Q: What does ωB97M-V/SMD//B3LYP-D4 give for the second transition state in the aqueous cleavage of the Si-Sb bond of SiH2(OH)-SbH2 (a cluster model of antimony-doped silicon) by HF (3 further explicit waters, etchant at 1 mol/L, associative path; at this point: Si-Sb breaks)?
A: The Si-Sb WBO (bond to leaving group) is 0.12, the IAO-derived charge of the silicon center is 1.42 e and the IAO partial charge of the leaving antimony atom is -0.56 e.